Calculated properties

single Ir adatom on 1 ML pseudomorphic Ir/Cu(111) by RPBE (remark: the same calculation in r2SCAN+rVV10 missed its lab check on metal adatoms; the adatom is partly embedded, or the surface buckles under it; the added element's arrangement is assumed) → E_ads (vs. isolated atom, negative = bound) -4.884 eV